Simulation summary

Q: What does r²SCAN give for HfNb2Sn in P4/mmm?
A: The states at Fermi level with spin-orbit coupling is 0.64 per eV per atom.

Task: estimate the r²SCAN result for tetragonal Mg₂AuGe in No. 123.
Answer: states at Fermi level with spin-orbit coupling 0.29 per eV per atom

Q: What does r²SCAN give for orthorhombic Ta₅Sn in No. 65?
A: The states at Fermi level with spin-orbit coupling is 0.56 per eV per atom.

Q: What does r²SCAN give for Y2Pt3Zn in P63/mmc?
A: The states at Fermi level with spin-orbit coupling is 0.48 per eV per atom and the cohesive energy with spin-orbit coupling is 5.28 eV/atom.